Computed values

DFT (LDA) gives a nanosheet of Zr2S3Se an electron affinity of 5.5 eV.

AM05 gives WHfN2 in Cm a density of states N(E) averaged over approximately EF ± 0.4 eV of 0.350 states/eV per atom and a relative energy vs. C2/m ordering of 3.695 meV/atom.

PET-OMat-S (machine-learned potential) predicts that In2B2N3As in Pmm2 has a volume of 14 Å³/atom.

PET-OMat-S (machine-learned potential) predicts that Al3NiPt in P3m1 has an elastic modulus C44 of 78.85 GPa, a Hill-averaged Poisson ratio of 0.271, a polycrystalline longitudinal elastic wave velocity vl of 5.719 km s⁻¹, a transverse acoustic velocity vT in polycrystalline form of 3.207 km s⁻¹ and a Debye temperature from elastic constants of 430.0 K.

TPSS gives SrFe2TiO6 in R3 a magnetic moment of 0.0 μB/atom.

DFT-PBEsol gives AuIr in Pm-3m a density of states N(E) averaged over approximately EF ± 0.2 eV of 1.578 states/eV per atom, a Fermi-surface average of vF of 3.610 10⁵ m/s, a Drude ħω_p (rms average over x, y and z) of 7.341 eV and a direction-averaged ρλ of 4.834 10⁻¹⁶ Ω m².

DFT-PBE predicts that SnCdRh2 in Fm-3m (at a pressure of 5 GPa) has a density of states N(E) averaged over approximately EF ± 0.2 eV of 0.589 states/eV per atom and a Fermi-surface average of vF of 3.901 10⁵ m/s.

DFT-PBE gives NbZrSr2O6 in P4/mmm a DOS at EF of 0.256 states/eV per atom, a G_VRH of 80.59 GPa, a Young's modulus (Voigt–Reuss–Hill average) of 207.4 GPa, an elastic modulus C11 of 263.7 GPa, an elastic modulus C12 of 140.6 GPa and an elastic modulus C13 of 81.51 GPa.

DFT (LDA) predicts that CsCl-type cobalt aluminide (at a pressure of 10 GPa) (remark: without LO-TO splitting) has a highest-frequency Γ mode without LO–TO splitting of 374 cm-1.

DFT-PBEsol predicts that a nanosheet of copper aluminum ditelluride (uniaxial strain εyy = +1.5%, y in-plane and ⊥ shortest lattice vector) has a nearest-neighbor distance averaged over all atoms of 2.651 Å, a thickness between the outermost atoms of 3.405 Å, a minimum first-shell distance around Al of 2.650 Å, a longest Al bond length in the first coordination shell of 2.881 Å and a transverse in-plane strain ε_trans of 0.004 %.

DFT-PBEsol predicts that CsCl-type CoFe (remark: doubtful) has a Fermi-surface average of vF of 3.416 10⁵ m/s.

DFT-PBEsol gives Ga6Mn in Cmcm a density of states N(E) averaged over approximately EF ± 0.4 eV of 0.326 states/eV per atom.

HSE06@PBE gives CaCO3 in Pnma a computed band gap of 7.0 eV.

rev-vdW-DF2 predicts that AlGaN2 in R-3m has a volume of 9 Å³/atom.

PET-OMat-S+D3(BJ) (machine-learned potential) predicts that In2Sc3N5 in R-3m (-2.4% uniaxial strain parallel to [0001]) has an E(ε) − E(0) of 6.441 meV/atom and a stress along the uniaxial loading direction (positive for tension) of -7.372 GPa.

PET-MAD-S 1.6 (machine-learned potential) gives Li3Na3Sb2 in P3m1 a ΔEf of -0.6 eV per atom.